DFT results

We ran PBEsol on r2SCAN+rVV10 geometries on a freestanding HfO2 membrane with (001) faces and 6 cation layers, derived from the monoclinic P21/c polymorph (2×1 cell, bare, 1 Nb on Hf sites and 1 N on O sites per 53 Å² cell, dopants in the outermost cation layer) (remark: not checked against measurements) and found that its solution energy (taking up monoclinic NbON and giving off monoclinic HfO2) is -0.256 eV per Nb and its change on doping in the vacuum-level step (face near the dopants minus far face) is -0.02 eV.